Simulation summary

Within HISS, H_i point defect near the interface of a-HfO2 on a-SiO2 (0.8 Å inside a-SiO2 from interface 1, coordinated by 1 O (q = +1) or 1 Hf (q = -1)) (remark: one site in one model; a metastable level in HSE06; the H stays a proton, with its electrons on the stack's own atoms; not converged with the cell's size; the same calculation in HSE06 missed its lab check) is found to have a (+1/0) charge transition level above the VBM of amorphous HfO2 of 5.63 eV.
H_i point defect near the interface of a-HfO2 on a-Al2O3 (4.6 Å inside a-Al2O3 from interface 2, coordinated by 1 O (q = +1) or 2 Al (q = -1)) was studied in HISS (remark: one site in one model; a metastable level in HSE06; the same calculation in HSE06 missed its lab check), where its (+1/0) charge transition level above the VBM of amorphous HfO2 equals 5.94 eV and its (0/-1) charge transition level above the VBM of amorphous HfO2 equals 2.75 eV.